Calculated properties

Sn2HgBi2 (space group P-1) by optB86b-vdW (remark: doubtful: it includes the strain energy of another functional's geometry) → enthalpy of formation 0.0 eV atom⁻¹
Mg<sub>2</sub>Pt<sub>6</sub>B (space group Fm-3m) by r²SCAN → enthalpy of formation -0.7 eV atom⁻¹
ThTlAuSeS<sub>2</sub> (space group Cmcm) by TM (remark: doubtful: it includes the strain energy of another functional's geometry) → enthalpy of formation -1.1 eV atom⁻¹
Ba<sub>2</sub>Y<sub>2</sub>Te<sub>3</sub>SeH<sub>2</sub> (space group Fmmm) by PBEsol → enthalpy of formation -1.3 eV atom⁻¹
Ni<sub>5</sub>Sn (space group Cmmm) by HSE06 (remark: doubtful: it includes the strain energy of another functional's geometry) → enthalpy of formation -0.1 eV atom⁻¹
Ba<sub>3</sub>Sr (space group Cmcm) by PET-OMAD-S (machine-learned potential) → enthalpy of formation 0.0 eV atom⁻¹
Zn<sub>4</sub>RuO<sub>6</sub> (space group R-3c) by SevenNet-l3i5 (machine-learned potential) → enthalpy of formation -1.0 eV atom⁻¹
AuAsO<sub>4</sub> (space group C2/c) by PBEsol+D3(BJ) (remark: doubtful: it includes the strain energy of another functional's geometry) → enthalpy of formation -0.6 eV atom⁻¹
Na<sub>2</sub>Cu<sub>2</sub>ZrS<sub>4</sub> (space group C2/m) by SCAN+rVV10 (remark: doubtful: it includes the strain energy of another functional's geometry) → enthalpy of formation -1.3 eV atom⁻¹
Zn<sub>2</sub>As<sub>2</sub>O<sub>7</sub> (space group P-1) by MACE-MPA-0 (machine-learned potential) → enthalpy of formation -1.5 eV atom⁻¹
Sc<sub>4</sub>HfAl<sub>2</sub> (space group R-3m) by LDA (remark: doubtful: it includes the strain energy of another functional's geometry) → enthalpy of formation -0.2 eV atom⁻¹
NbRh<sub>3</sub> (space group Pm-3m) by PBEsol → enthalpy of formation -0.5 eV atom⁻¹
Zr2PdS6 (space group P-1) by LDA (remark: doubtful: it includes the strain energy of another functional's geometry) → enthalpy of formation -1.2 eV atom⁻¹
MgCd2ZnTe4 (space group P-42m) by PBEsol → enthalpy of formation -0.5 eV atom⁻¹
YIrBi (space group P-62m) by PBEsol → enthalpy of formation -0.6 eV atom⁻¹
La2RuFeSi4 (space group Amm2) by PBEsol → enthalpy of formation -0.8 eV atom⁻¹
Ga<sub>4</sub>BNP<sub>4</sub> (space group Cm) by PBEsol → enthalpy of formation -0.3 eV atom⁻¹
HgZn<sub>2</sub>SSe<sub>2</sub> (space group Cm) by r²SCAN → enthalpy of formation -0.7 eV atom⁻¹
Ra2ScSbO6 (space group Fm-3m) by r2SCAN+D3(BJ) → enthalpy of formation -2.9 eV atom⁻¹
InGa<sub>7</sub>Al<sub>2</sub>As<sub>2</sub>Sb<sub>8</sub> (space group Pm) by r²SCAN → enthalpy of formation -0.2 eV atom⁻¹
TiIrCoSi (space group F-43m) by SevenNet-0 (machine-learned potential) (remark: not the ground state) → enthalpy of formation -0.8 eV atom⁻¹
YGaO<sub>3</sub> (space group R-3c) by r²SCAN → enthalpy of formation -2.9 eV atom⁻¹
CdSn<sub>3</sub>Te<sub>4</sub> (space group P4/mmm) by PBEsol → enthalpy of formation -0.3 eV atom⁻¹
Ta<sub>3</sub>MoW<sub>2</sub>Al<sub>2</sub> (space group I4mm) by PBEsol → enthalpy of formation -0.1 eV atom⁻¹